monoclinic HfO2 (P21/c), Mg on Hf's site next to S on O's site, charge +2, at a 3-fold site of O, C1 symmetry by RPBE at r2SCAN's lattice → average S–O bond length over 2 bonds to the defect S 1.608 Å